Relaxed structures from a DFT study of interstitial N at the threading edge (a-type) dislocation in GaN (P63mc)

They can include metastable forms and reference structures, such as a clean host or a free molecule. Learned potentials proposed many of the starting structures, and made any amorphous part.

The defect in the perfect supercell (Ga336N337, net moment 1 μB), relaxed in r2SCAN:
673
Lattice="17.5099 -19.2996 0 20.6935 19.2996 0 0 0 10.3674" pbc="T T T"
Ga 17.492 -17.455 0.004
Ga 15.908 -14.7 0.003
Ga 19.088 -14.689 0.012
Ga 22.284 -14.701 0.011
Ga 17.505 -11.941 0.003
Ga 20.693 -11.945 0.005
Ga 23.878 -11.947 0.004
Ga 19.104 -9.189 0
Ga 22.287 -9.19 0.001
Ga 25.469 -9.191 0
Ga 1.538 -0.904 0.02
Ga 33.407 -0.917 0.001
Ga 36.578 -0.916 0.005
Ga 35.005 1.842 0.001
Ga 3.145 1.872 0.045
Ga 6.395 1.865 0.038
Ga 7.965 4.602 0.006
Ga 9.553 7.353 0.001
Ga 23.863 15.605 0
N 11.141 -11.949 1.948
N 9.554 -9.195 1.943
N 12.737 -9.193 1.946
N 15.92 -9.191 1.95
N 7.968 -6.443 1.936
N 11.152 -6.438 1.941
N 14.334 -6.435 1.946
N 17.516 -6.434 1.949
N 6.379 -3.702 1.897
N 9.566 -3.681 1.933
N 12.748 -3.678 1.941
N 15.929 -3.676 1.946
N 19.109 -3.676 1.948
N 22.288 -3.675 1.95
N 4.779 -0.932 1.902
N 7.996 -0.911 1.906
N 11.166 -0.918 1.94
N 14.342 -0.918 1.945
N 17.52 -0.917 1.947
N 20.699 -0.916 1.948
N 23.877 -0.917 1.949
N 27.055 -0.917 1.95
N 9.561 1.837 1.948
N 12.744 1.839 1.946
N 15.925 1.84 1.947
N 19.106 1.841 1.948
N 22.286 1.842 1.948
N 25.466 1.842 1.948
N 28.646 1.841 1.949
N 14.33 4.596 1.949
N 17.513 4.597 1.948
N 20.695 4.599 1.948
N 23.876 4.6 1.947
N 27.057 4.599 1.947
N 30.239 4.598 1.949
N 15.918 7.353 1.949
N 19.101 7.354 1.948
N 22.285 7.357 1.947
N 25.467 7.357 1.946
N 28.65 7.355 1.946
N 17.507 10.109 1.949
N 20.691 10.11 1.947
N 23.876 10.114 1.944
N 27.061 10.112 1.942
N 19.096 12.866 1.949
N 22.28 12.866 1.947
N 25.47 12.87 1.938
N 23.871 15.607 1.945
N 17.495 -17.458 1.958
N 15.91 -14.702 1.955
N 19.095 -14.701 1.964
N 22.285 -14.71 1.966
N 23.877 -11.95 1.958
N 14.324 -11.947 1.951
N 17.507 -11.946 1.955
N 20.694 -11.949 1.958
N 19.104 -9.191 1.953
N 22.287 -9.192 1.954
N 25.469 -9.193 1.953
N 20.697 -6.434 1.951
N 23.878 -6.434 1.952
N 27.059 -6.434 1.952
N 30.24 -6.435 1.951
N 25.467 -3.676 1.95
N 28.647 -3.676 1.951
N 31.827 -3.676 1.951
N 1.558 -0.907 1.96
N 30.234 -0.917 1.951
N 33.411 -0.917 1.952
N 36.589 -0.916 1.956
N 3.161 1.846 1.984
N 6.385 1.842 1.978
N 31.826 1.841 1.951
N 35.007 1.841 1.954
N 7.96 4.593 1.96
N 11.146 4.595 1.952
N 33.421 4.596 1.951
N 9.551 7.35 1.954
N 12.735 7.351 1.951
N 11.141 10.108 1.952
N 14.324 10.108 1.95
N 15.912 12.865 1.95
N 17.499 15.623 1.951
N 20.684 15.622 1.951
Ga 6.408 -1.857 2.483
Ga 3.161 -1.843 2.531
Ga 14.318 -15.621 2.592
Ga 17.501 -15.62 2.598
Ga 20.688 -15.617 2.614
Ga 12.732 -12.866 2.589
Ga 15.915 -12.865 2.593
Ga 19.099 -12.863 2.597
Ga 22.285 -12.869 2.598
Ga 11.145 -10.111 2.584
Ga 14.328 -10.11 2.588
Ga 17.511 -10.108 2.591
Ga 20.695 -10.111 2.594
Ga 23.878 -10.112 2.594
Ga 27.06 -10.111 2.592
Ga 9.56 -7.357 2.578
Ga 12.743 -7.355 2.583
Ga 15.924 -7.353 2.587
Ga 19.106 -7.353 2.59
Ga 22.288 -7.354 2.591
Ga 25.468 -7.354 2.591
Ga 28.649 -7.354 2.59
Ga 4.781 -4.591 2.575
Ga 7.973 -4.603 2.566
Ga 11.157 -4.6 2.577
Ga 14.338 -4.597 2.583
Ga 17.518 -4.596 2.587
Ga 20.698 -4.596 2.589
Ga 23.878 -4.596 2.59
Ga 27.057 -4.596 2.59
Ga 30.237 -4.597 2.59
Ga 9.575 -1.843 2.568
Ga 12.754 -1.841 2.58
Ga 15.931 -1.839 2.585
Ga 19.109 -1.838 2.587
Ga 22.288 -1.837 2.588
Ga 25.466 -1.838 2.589
Ga 28.645 -1.838 2.589
Ga 31.822 -1.839 2.59
Ga 35 -1.839 2.591
Ga 1.572 0.925 2.613
Ga 4.773 0.916 2.555
Ga 7.973 0.914 2.592
Ga 11.154 0.919 2.584
Ga 14.335 0.92 2.585
Ga 17.516 0.921 2.586
Ga 20.697 0.921 2.587
Ga 23.876 0.922 2.587
Ga 27.056 0.921 2.588
Ga 30.235 0.921 2.589
Ga 33.416 0.921 2.591
Ga 36.597 0.922 2.595
Ga 6.37 3.676 2.614
Ga 9.555 3.674 2.591
Ga 12.739 3.676 2.587
Ga 15.922 3.678 2.587
Ga 19.104 3.679 2.587
Ga 22.286 3.68 2.586
Ga 25.466 3.68 2.586
Ga 28.647 3.679 2.587
Ga 31.829 3.678 2.589
Ga 7.96 6.431 2.596
Ga 11.144 6.432 2.591
Ga 14.327 6.433 2.588
Ga 17.511 6.435 2.587
Ga 20.694 6.437 2.586
Ga 23.876 6.438 2.585
Ga 27.058 6.437 2.585
Ga 30.241 6.436 2.586
Ga 12.733 9.189 2.59
Ga 15.916 9.19 2.588
Ga 19.1 9.192 2.587
Ga 22.285 9.195 2.585
Ga 25.468 9.195 2.582
Ga 28.652 9.193 2.582
Ga 14.321 11.946 2.589
Ga 17.504 11.947 2.588
Ga 20.689 11.948 2.586
Ga 23.878 11.953 2.581
Ga 27.063 11.95 2.577
Ga 15.908 14.703 2.59
Ga 19.091 14.703 2.589
Ga 22.277 14.702 2.592
Ga 20.668 17.459 2.594
N 6.473 -1.89 4.403
N 14.319 -15.622 4.545
N 17.503 -15.621 4.55
N 12.733 -12.867 4.541
N 15.916 -12.865 4.545
N 19.101 -12.866 4.549
N 11.148 -10.113 4.537
N 14.331 -10.111 4.54
N 17.513 -10.109 4.544
N 20.696 -10.112 4.547
N 23.878 -10.114 4.547
N 27.059 -10.114 4.545
N 9.565 -7.362 4.53
N 12.746 -7.357 4.535
N 15.927 -7.354 4.54
N 19.108 -7.354 4.543
N 22.288 -7.355 4.544
N 25.468 -7.356 4.544
N 28.649 -7.355 4.543
N 4.78 -4.581 4.533
N 7.987 -4.614 4.517
N 11.166 -4.604 4.529
N 14.343 -4.599 4.536
N 17.521 -4.597 4.539
N 20.699 -4.597 4.541
N 23.878 -4.597 4.542
N 27.057 -4.597 4.543
N 30.236 -4.598 4.543
N 3.141 -1.843 4.488
N 9.594 -1.848 4.518
N 12.762 -1.843 4.531
N 15.934 -1.84 4.537
N 19.111 -1.838 4.539
N 22.288 -1.838 4.541
N 25.466 -1.839 4.541
N 28.644 -1.839 4.542
N 31.821 -1.84 4.542
N 34.997 -1.84 4.542
N 4.768 0.887 4.521
N 7.965 0.912 4.546
N 11.152 0.919 4.537
N 14.335 0.92 4.538
N 17.517 0.921 4.539
N 20.697 0.921 4.54
N 23.876 0.921 4.54
N 27.056 0.92 4.541
N 30.235 0.92 4.542
N 33.416 0.92 4.544
N 36.598 0.921 4.548
N 9.553 3.673 4.544
N 12.738 3.677 4.54
N 15.922 3.678 4.54
N 19.104 3.679 4.54
N 22.285 3.68 4.54
N 25.466 3.679 4.54
N 28.647 3.679 4.54
N 31.829 3.678 4.542
N 7.958 6.425 4.549
N 11.143 6.431 4.544
N 14.327 6.433 4.541
N 17.51 6.435 4.54
N 20.694 6.437 4.539
N 23.876 6.438 4.538
N 27.058 6.437 4.538
N 30.241 6.435 4.539
N 12.732 9.188 4.543
N 15.915 9.19 4.541
N 19.1 9.192 4.54
N 22.285 9.196 4.538
N 25.468 9.195 4.536
N 28.652 9.193 4.536
N 14.32 11.945 4.542
N 17.503 11.946 4.541
N 20.689 11.949 4.54
N 23.878 11.956 4.535
N 27.062 11.952 4.531
N 15.907 14.702 4.543
N 19.089 14.703 4.542
N 22.278 14.708 4.545
N 20.664 17.459 4.542
N 20.692 -15.631 4.563
N 22.285 -12.873 4.552
N 1.578 0.923 4.563
N 6.363 3.657 4.566
Ga 4.829 -1.019 4.92
Ga 6.398 -3.684 5.149
Ga 7.997 -0.934 5.149
Ga 17.494 -17.457 5.194
Ga 15.91 -14.702 5.186
Ga 19.096 -14.705 5.189
Ga 22.283 -14.711 5.197
Ga 23.877 -11.952 5.187
Ga 11.142 -11.949 5.178
Ga 14.324 -11.947 5.181
Ga 17.508 -11.946 5.184
Ga 20.694 -11.95 5.188
Ga 9.556 -9.196 5.173
Ga 12.739 -9.194 5.176
Ga 15.921 -9.191 5.18
Ga 19.105 -9.192 5.183
Ga 22.287 -9.193 5.184
Ga 25.469 -9.193 5.184
Ga 7.973 -6.445 5.163
Ga 11.155 -6.44 5.17
Ga 14.336 -6.436 5.176
Ga 17.517 -6.434 5.179
Ga 20.698 -6.434 5.181
Ga 23.878 -6.435 5.182
Ga 27.058 -6.435 5.182
Ga 30.239 -6.435 5.181
Ga 9.574 -3.685 5.159
Ga 12.753 -3.679 5.171
Ga 15.931 -3.677 5.176
Ga 19.109 -3.676 5.179
Ga 22.288 -3.676 5.18
Ga 25.467 -3.676 5.181
Ga 28.646 -3.677 5.181
Ga 31.826 -3.677 5.181
Ga 1.564 -0.919 5.176
Ga 11.173 -0.922 5.167
Ga 14.346 -0.919 5.175
Ga 17.522 -0.917 5.178
Ga 20.699 -0.917 5.179
Ga 23.877 -0.917 5.18
Ga 27.055 -0.917 5.18
Ga 30.232 -0.918 5.181
Ga 33.409 -0.918 5.181
Ga 36.585 -0.918 5.181
Ga 3.187 1.818 5.197
Ga 6.351 1.801 5.189
Ga 9.558 1.834 5.181
Ga 12.743 1.839 5.177
Ga 15.925 1.84 5.178
Ga 19.106 1.841 5.178
Ga 22.286 1.842 5.179
Ga 25.466 1.842 5.179
Ga 28.645 1.841 5.18
Ga 31.825 1.841 5.181
Ga 35.006 1.841 5.184
Ga 7.958 4.585 5.187
Ga 11.145 4.593 5.181
Ga 14.33 4.596 5.179
Ga 17.513 4.597 5.179
Ga 20.695 4.599 5.178
Ga 23.876 4.6 5.178
Ga 27.057 4.599 5.178
Ga 30.238 4.598 5.179
Ga 33.421 4.596 5.182
Ga 9.55 7.348 5.184
Ga 12.734 7.351 5.181
Ga 15.918 7.352 5.18
Ga 19.102 7.354 5.178
Ga 22.285 7.358 5.177
Ga 25.467 7.358 5.176
Ga 28.65 7.355 5.176
Ga 11.141 10.106 5.182
Ga 14.323 10.108 5.181
Ga 17.507 10.109 5.179
Ga 20.691 10.112 5.177
Ga 23.877 10.117 5.175
Ga 27.06 10.114 5.173
Ga 15.911 12.864 5.181
Ga 19.095 12.865 5.179
Ga 22.282 12.869 5.175
Ga 25.472 12.877 5.171
Ga 17.496 15.622 5.181
Ga 20.68 15.623 5.181
Ga 23.875 15.64 5.172
N 5.22 -1.251 6.732
N 17.478 -17.445 7.145
N 15.903 -14.697 7.138
N 19.074 -14.676 7.141
N 11.141 -11.951 7.131
N 14.322 -11.946 7.134
N 17.501 -11.937 7.137
N 20.693 -11.945 7.141
N 23.879 -11.948 7.14
N 9.558 -9.205 7.126
N 12.739 -9.195 7.13
N 15.919 -9.189 7.133
N 19.104 -9.19 7.136
N 22.288 -9.191 7.137
N 25.469 -9.192 7.137
N 7.983 -6.47 7.116
N 11.158 -6.445 7.124
N 14.337 -6.436 7.129
N 17.517 -6.434 7.132
N 20.698 -6.433 7.134
N 23.878 -6.434 7.135
N 27.059 -6.434 7.135
N 30.239 -6.435 7.134
N 6.444 -3.751 7.106
N 9.592 -3.692 7.115
N 12.76 -3.68 7.125
N 15.934 -3.676 7.13
N 19.111 -3.675 7.132
N 22.289 -3.675 7.133
N 25.467 -3.675 7.134
N 28.645 -3.676 7.134
N 31.823 -3.677 7.135
N 1.423 -0.901 7.124
N 8.121 -0.916 7.104
N 11.215 -0.914 7.118
N 14.36 -0.915 7.127
N 17.526 -0.916 7.13
N 20.701 -0.916 7.132
N 23.877 -0.916 7.133
N 27.053 -0.916 7.133
N 30.227 -0.916 7.133
N 33.392 -0.915 7.134
N 36.535 -0.909 7.132
N 9.561 1.843 7.133
N 12.748 1.842 7.13
N 15.928 1.842 7.131
N 19.108 1.842 7.131
N 22.287 1.842 7.132
N 25.465 1.842 7.132
N 28.644 1.842 7.133
N 31.821 1.842 7.134
N 34.997 1.845 7.137
N 7.964 4.594 7.14
N 11.148 4.596 7.135
N 14.331 4.597 7.132
N 17.513 4.598 7.132
N 20.695 4.6 7.131
N 23.876 4.6 7.131
N 27.056 4.6 7.131
N 30.237 4.598 7.132
N 33.418 4.597 7.134
N 9.552 7.351 7.137
N 12.735 7.352 7.134
N 15.918 7.352 7.133
N 19.102 7.354 7.131
N 22.285 7.358 7.13
N 25.467 7.358 7.129
N 28.649 7.355 7.129
N 11.141 10.107 7.135
N 14.323 10.107 7.134
N 17.506 10.107 7.132
N 20.691 10.11 7.13
N 23.877 10.118 7.128
N 27.059 10.114 7.126
N 15.91 12.863 7.134
N 19.092 12.861 7.132
N 22.278 12.863 7.128
N 25.468 12.886 7.124
N 17.49 15.621 7.135
N 20.666 15.619 7.136
N 23.851 15.645 7.131
N 22.283 -14.7 7.151
N 6.353 1.826 7.153
N 3.133 1.906 7.152
N 4.302 -0.663 7.513
Ga 4.785 -4.559 7.748
Ga 6.632 -1.934 7.746
Ga 14.314 -15.619 7.776
Ga 17.492 -15.611 7.782
Ga 20.66 -15.571 7.787
Ga 12.731 -12.866 7.772
Ga 15.912 -12.861 7.776
Ga 22.286 -12.861 7.783
Ga 19.091 -12.847 7.781
Ga 11.148 -10.116 7.768
Ga 14.329 -10.11 7.771
Ga 17.509 -10.103 7.775
Ga 20.695 -10.107 7.777
Ga 23.879 -10.11 7.777
Ga 27.061 -10.111 7.775
Ga 9.571 -7.373 7.763
Ga 12.748 -7.359 7.767
Ga 15.926 -7.353 7.771
Ga 19.107 -7.352 7.773
Ga 22.288 -7.353 7.775
Ga 25.468 -7.354 7.775
Ga 28.649 -7.355 7.774
Ga 8.019 -4.648 7.755
Ga 11.175 -4.609 7.761
Ga 14.346 -4.6 7.767
Ga 17.522 -4.596 7.771
Ga 20.699 -4.596 7.772
Ga 23.878 -4.596 7.773
Ga 27.056 -4.597 7.773
Ga 30.235 -4.598 7.773
Ga 2.91 -1.872 7.839
Ga 9.659 -1.853 7.759
Ga 12.782 -1.842 7.766
Ga 15.941 -1.839 7.769
Ga 19.113 -1.837 7.771
Ga 22.289 -1.837 7.772
Ga 25.465 -1.838 7.772
Ga 28.641 -1.838 7.773
Ga 31.812 -1.839 7.774
Ga 34.97 -1.84 7.776
Ga 1.559 0.932 7.776
Ga 7.972 0.91 7.765
Ga 11.158 0.92 7.765
Ga 14.339 0.921 7.768
Ga 17.518 0.921 7.77
Ga 20.697 0.922 7.771
Ga 23.876 0.922 7.771
Ga 27.055 0.921 7.772
Ga 30.233 0.921 7.773
Ga 33.409 0.922 7.774
Ga 36.584 0.925 7.777
Ga 6.376 3.685 7.781
Ga 9.558 3.676 7.776
Ga 12.741 3.678 7.771
Ga 15.923 3.679 7.77
Ga 19.105 3.68 7.77
Ga 22.286 3.68 7.77
Ga 25.466 3.68 7.77
Ga 28.646 3.68 7.771
Ga 31.826 3.679 7.772
Ga 7.961 6.434 7.778
Ga 11.145 6.433 7.774
Ga 14.328 6.434 7.772
Ga 17.511 6.435 7.771
Ga 20.694 6.438 7.77
Ga 23.876 6.438 7.769
Ga 27.057 6.437 7.769
Ga 30.24 6.436 7.769
Ga 12.733 9.189 7.773
Ga 15.915 9.189 7.772
Ga 19.099 9.191 7.77
Ga 22.286 9.196 7.768
Ga 25.468 9.196 7.766
Ga 28.651 9.193 7.765
Ga 14.32 11.945 7.773
Ga 17.502 11.944 7.772
Ga 20.686 11.945 7.77
Ga 23.88 11.958 7.765
Ga 27.061 11.955 7.759
Ga 15.902 14.7 7.773
Ga 19.079 14.696 7.773
Ga 22.263 14.693 7.767
Ga 20.583 17.457 7.777
Ga 4.726 1.12 7.924
N 14.318 -15.621 9.729
N 17.501 -15.616 9.735
N 20.679 -15.6 9.742
N 12.732 -12.866 9.726
N 15.915 -12.863 9.729
N 19.096 -12.855 9.734
N 22.285 -12.863 9.736
N 11.146 -10.111 9.721
N 14.329 -10.11 9.725
N 17.511 -10.106 9.728
N 20.695 -10.108 9.73
N 23.878 -10.11 9.73
N 27.061 -10.11 9.728
N 9.561 -7.357 9.716
N 12.745 -7.356 9.72
N 15.926 -7.353 9.724
N 19.107 -7.353 9.726
N 22.288 -7.354 9.728
N 25.468 -7.354 9.728
N 28.649 -7.354 9.727
N 4.77 -4.584 9.701
N 7.98 -4.603 9.705
N 11.162 -4.601 9.714
N 14.341 -4.598 9.72
N 17.52 -4.597 9.723
N 20.699 -4.596 9.725
N 23.878 -4.597 9.726
N 27.057 -4.597 9.726
N 30.236 -4.597 9.726
N 6.387 -1.831 9.672
N 9.582 -1.844 9.709
N 12.757 -1.841 9.719
N 15.933 -1.839 9.722
N 19.11 -1.838 9.724
N 22.288 -1.838 9.725
N 25.466 -1.838 9.725
N 28.643 -1.839 9.726
N 31.819 -1.839 9.727
N 34.993 -1.84 9.729
N 1.579 0.928 9.733
N 7.963 0.93 9.717
N 11.152 0.919 9.719
N 14.335 0.92 9.721
N 17.516 0.921 9.723
N 20.697 0.921 9.724
N 23.876 0.921 9.724
N 27.055 0.921 9.725
N 30.235 0.92 9.726
N 33.415 0.92 9.728
N 36.595 0.921 9.731
N 6.373 3.69 9.736
N 9.555 3.678 9.73
N 12.739 3.677 9.724
N 15.922 3.678 9.723
N 19.104 3.679 9.723
N 22.286 3.68 9.723
N 25.466 3.679 9.723
N 28.647 3.679 9.724
N 31.829 3.679 9.726
N 7.961 6.436 9.731
N 11.144 6.433 9.727
N 14.327 6.434 9.725
N 17.51 6.435 9.724
N 20.694 6.437 9.723
N 23.876 6.438 9.722
N 27.058 6.437 9.722
N 30.241 6.436 9.723
N 12.733 9.189 9.726
N 15.915 9.19 9.725
N 19.099 9.191 9.723
N 22.285 9.195 9.722
N 25.468 9.196 9.72
N 28.652 9.194 9.719
N 14.32 11.945 9.726
N 17.502 11.946 9.725
N 20.686 11.947 9.723
N 23.875 11.954 9.719
N 27.063 11.953 9.713
N 15.905 14.702 9.726
N 19.086 14.702 9.726
N 22.268 14.699 9.72
N 20.652 17.461 9.731
N 3.112 -1.855 9.774
N 4.77 1.003 9.843
Ga 6.376 -3.685 10.321
Ga 9.57 -3.682 10.349
Ga 4.755 -0.904 10.273
Ga 7.988 -0.91 10.333
Ga 25.471 12.875 10.349
Ga 11.141 -11.948 10.362
Ga 14.323 -11.946 10.365
Ga 9.554 -9.194 10.358
Ga 12.738 -9.192 10.361
Ga 15.92 -9.189 10.365
Ga 7.968 -6.439 10.353
Ga 11.153 -6.438 10.356
Ga 14.335 -6.435 10.36
Ga 17.516 -6.434 10.363
Ga 20.697 -6.433 10.365
Ga 23.878 -6.434 10.366
Ga 27.059 -6.434 10.366
Ga 30.239 -6.435 10.365
Ga 12.75 -3.679 10.357
Ga 15.93 -3.677 10.361
Ga 19.109 -3.676 10.363
Ga 22.288 -3.675 10.364
Ga 25.467 -3.676 10.365
Ga 28.646 -3.676 10.365
Ga 31.825 -3.677 10.365
Ga 11.167 -0.919 10.358
Ga 14.343 -0.918 10.36
Ga 17.521 -0.917 10.362
Ga 20.699 -0.917 10.363
Ga 23.877 -0.917 10.364
Ga 27.055 -0.917 10.364
Ga 30.232 -0.917 10.365
Ga 9.562 1.838 10.361
Ga 12.744 1.839 10.36
Ga 15.925 1.84 10.361
Ga 19.106 1.841 10.362
Ga 22.286 1.842 10.362
Ga 25.466 1.842 10.363
Ga 28.645 1.841 10.364
Ga 31.825 1.841 10.365
Ga 11.148 4.596 10.366
Ga 14.33 4.596 10.363
Ga 17.513 4.597 10.362
Ga 20.695 4.599 10.362
Ga 23.876 4.6 10.362
Ga 27.057 4.6 10.362
Ga 30.238 4.598 10.363
Ga 33.42 4.597 10.366
Ga 12.736 7.352 10.365
Ga 15.918 7.352 10.363
Ga 19.101 7.354 10.362
Ga 22.285 7.357 10.361
Ga 25.467 7.358 10.36
Ga 28.65 7.356 10.36
Ga 11.142 10.108 10.366
Ga 14.324 10.108 10.365
Ga 17.507 10.108 10.363
Ga 20.691 10.11 10.362
Ga 23.877 10.116 10.358
Ga 27.061 10.115 10.355
Ga 15.911 12.864 10.365
Ga 19.094 12.864 10.364
Ga 22.278 12.864 10.361
Ga 17.495 15.622 10.366
Ga 20.677 15.621 10.365
